r2SCAN meta-GGA predicts that a sheet of ReMoS4 has an electron effective mass of 1.26 m_0.
DFT (PBEsol) predicts that Hg4Cd4Te7Se (#156) (+2.4% equibiaxial strain in (10-10)) has a c-axis length of 7.656 Å, a density of 6.698 g/cm^3, an average nearest-neighbour interatomic distance of 2.781 Å, a shortest Se–neighbor distance in the first coordination shell of 2.683 Å, a longest Se bond length in the first coordination shell of 2.716 Å and an out-of-plane strain normal to (10-10) of -2.467 %.
HSE06@PBE predicts that an atomically thin sheet of SnGeSeTe (uniaxially strained by +2% along a shortest lattice vector) (remark: doubtful) has an E_vac − E_CBM of 3.92 eV.
SevenNet-l3i5 (machine-learned potential) predicts that Cu2Ag2OS (#35) (under uniaxial strain of -3% in the [100] direction) (remark: doubtful: it relaxed to a cell whose proportions differ from the given one's by over 8%) has an energy relative to the unstrained structure of 1.061 meV per atom and a uniaxial normal stress (compression negative) of -0.588 GPa.
TASK gives YSi2NbO8 (#119) (remark: doubtful) an electron effective mass of 2.83 m_0.
SevenNet-0 (machine-learned potential) gives R-phase FeBiO3 (+2.4% equibiaxial strain in (0001)) an energy relative to the unstrained structure of 10.11 meV per atom and an avg. in-plane stress (+ = tension) of 5.211 GPa.
DFT-LDA gives MgKSb (#129) an electron effective mass of 0.27 m_0.
r2SCAN meta-GGA gives InAlO3 (#161) (remark: doubtful: it includes the strain energy of another functional's geometry) a ΔHf of -2.52 eV atom⁻¹.
DFT-LDA gives GeSi2O6 (#21) a ΔHf of -2.71 eV atom⁻¹.
DFT (PBE) predicts that SiO2 (#182) has a calculated energy gap of 5.44 eV. When SiO2 (phase not stated) is measured, the band gap is 9.0 eV (indirect).
MACE-MPA-0 (machine-learned potential) gives SnSi9 (#160) (remark: without LO-TO splitting) an ω_max(Γ) of 422 cm^-1.
HSE06@PBE gives Cs4SnS4 (P-43m) (+2.4% biaxial strain in the (001) plane) a calculated smallest direct gap of 3.381 eV.
DFT (PBEsol) gives TiHfSr2O6 (#123) (under uniaxial strain of +1.5% in the [100] direction) an electron effective mass of 0.61 m_0.
r2SCAN meta-GGA gives TiHfN2 (#187) (remark: doubtful) an average band velocity magnitude at EF of 4.121 10⁵ m/s.
mBJ gives TiMg2GeO6 (#146) a hole effective mass (harmonic mean over directions) of 1.998 m_0.
PET-OMAD-S (machine-learned potential) predicts that TiGe (#216) has a mean atomic volume of 24.0 Å³/atom.